Simulation summary

HSE06 hybrid DFT run on rutile SnO2 (P42/mnm), Cu on Sn's site, charge 0, spin 3/2, about C2v symmetry, nucleus: Sn with 6 O at 2.02 to 2.22 Å, 3.92 Å from the atom with the most spin, mean of 2 alike (remark: the ground state is unsure; the isotropic part lacks core polarization) finished: isotropic ¹¹⁹Sn hyperfine coupling a = 41.5 MHz, axial ¹¹⁹Sn hyperfine coupling b (A∥ = a + 2b) = 1.59 MHz
r²SCAN molecular dynamics run on clean Mo(100), recoil ejection of Mo from the surface, outermost molybdenum atom, bonded to 9 Mo neighbors in the surface, launched outward along the normal with 6.766 eV, 0.79 nm² surface cell at 0 K, one trajectory finished: force pulling the Mo back (at 15.36 fs) = 2.84 eV/Å, force pulling the Mo back (at 32.39 fs) = 2.35 eV/Å, force pulling the Mo back (at 48.56 fs) = 2.07 eV/Å, force pulling the Mo back (at 71.17 fs) = 1.64 eV/Å, force pulling the Mo back (at 98.31 fs) = 1.23 eV/Å, force pulling the Mo back (at 125.39 fs) = 0.92 eV/Å
HSE06 on r²SCAN geometries run on amorphous ternary oxide containing indium and gallium in a mole ratio of 2 to 1, O atom (bonded to 2 In and 1 Ga; to 3 In and 1 Ga without the defect; 2.30 Å from the defect) at an O vacancy (charge 0; the missing O was bonded to 4 In; nearest metals In at 1.8 Å, In at 2.1 Å, In at 2.3 Å, In at 2.7 Å and Ga at 3.7 Å) (remark: such values missed their lab check; a learned potential made the glass) finished: quadrupole coupling C_Q of ¹⁷O = 5.31 MHz
rev-vdW-DF2 run on CF₃C(O)O* dissociation to CF₂C(O)O* + F* on F/Ir(111) with an initial coverage of 7.8 F atoms/nm², lateral cell area: 1.03 nm² (remark: not checked against measurements) finished: reaction energy (each species adsorbed separately) = 0.95 eV
HSE06-D3(BJ)//r²SCAN+rVV10 run on bulk GaF₃ crystal (R-3c), etch reaction GaF3(s) + DME(g) → GaF3(DME)(g) (DME = 1,2-dimethoxyethane) (remark: only r2SCAN+rVV10 has a lab check's verdict) finished: overall reaction energy per atom removed = 1.18 eV
r2SCAN meta-GGA run on an O vacancy with added NH near the interface of nitrided SiO2 on the polar faces of 4H-SiC, 0.9 Å into the amorphous SiO2 from interface 1, the Si face, (0001), of 4H-SiC against nitrided SiO2 (remark: one site in one model; the passivant doesn't stay bonded at the defect; this method missed its lab check) finished: C-H bond length (charge state 0) = 1.087 Å, harmonic C-H stretch wavenumber (charge state 0) = 3119 cm-1, anharmonic C-H stretch wavenumber (charge state 0) = 2997 cm-1, harmonic C-D stretch wavenumber (charge state 0) = 2290 cm-1, anharmonic C-D stretch wavenumber (charge state 0) = 2224 cm-1
HSE06 ΔSCF on r²SCAN+rVV10 geometries run on clean (010) surface of β-Ga₂O₃, F atom (in C5HF6O2; bonded to C; F-C 1.35 Å; one of 3 alike) of reacted hexafluoroacetylacetone (enol) (split into C5HF6O2 (on Ga and O) and H (on O)), areal coverage of 0.73 per square nanometer (remark: not checked against measurements; the surface is metastable, as it has a lower form; other products may be lower) finished: core-level F 1s binding-energy shift (relative to F bonded to C in gaseous Hhfac, F-C 1.35 Å) = -1.16 eV
HSE06 hybrid DFT run on w-AlN, Ge_Al–Zr_Al pair, charge +1, spin 1/2, about Cs symmetry, nucleus: Al with 4 N at 1.87 to 1.92 Å, 2.94 Å from the atom with the most spin, mean of 2 alike (remark: this charge is never the stable one; the isotropic part lacks core polarization) finished: principal ²⁷Al hyperfine value (smallest in size) = 6.40 MHz, principal ²⁷Al hyperfine value (middle in size) = 7.62 MHz, principal ²⁷Al hyperfine value (largest in size) = 8.10 MHz
HSE06 hybrid DFT run on HfSiO4 (I41/amd), Al on Si's site next to Ti on Hf's site, charge +1, spin 1, about C1 symmetry, nucleus: Al with 4 O at 1.69 to 1.80 Å, part of the defect, 1.8 Å from the atom with the most spin (remark: the isotropic part lacks core polarization) finished: isotropic ²⁷Al hyperfine coupling a = -21.3 MHz, axial ²⁷Al hyperfine coupling b (A∥ = a + 2b) = 0.72 MHz
r²SCAN ΔSCF on r²SCAN+rVV10 geometries run on amorphous Si3N4 with 4.3 NH2 and 4.3 NH per nm², C atom (in a molecule with no bond to the surface; bonded to 2 H and 2 C; 1.5 Å above the adsorbate-free surface's top heavy atom) of intact adsorbed Ru(EtCp)2, coverage 0.86 per nm² (remark: its lab check passed, but had no case like this; one small patch, and a learned potential made the glass; the surface is metastable, as it has a lower form) finished: core-level C 1s binding energy (from the vacuum level of the adsorbate-free surface, calibrated to one measured line) = 288.99 eV
r2SCAN meta-GGA run on amorphous Ga-Zn oxide (Ga:Zn = 5:1), Ga atom (bonded to 5 O; 2.71 Å from the defect) at interstitial H (charge -1; as a hydroxyl; nearest metals Ga at 2.4 Å, Ga at 2.6 Å, Zn at 2.6 Å, Ga at 2.7 Å and Zn at 2.9 Å) (remark: not checked against measurements; a learned potential made the glass; metals trap two of the electrons; includes a lasting rearrangement of the glass; without the cell's charged background, about 0.2 eV higher per unit of positive charge; with the core hole its sign may differ) finished: initial-state Ga 1s binding-energy shift (relative to its element's mean in the defect-free film) = 0.17 eV, initial-state Ga 1s binding-energy shift (relative to the same atom without the defect) = 0.29 eV
HSE06-D3//r²SCAN+rVV10 run on clean GaSb(110) with adsorbed BCl₃, molecular adsorption, coverage 0.63 nm⁻² (remark: the same calculation in r2SCAN+rVV10 missed its lab check) finished: adsorption energy (negative if bound) = -0.99 eV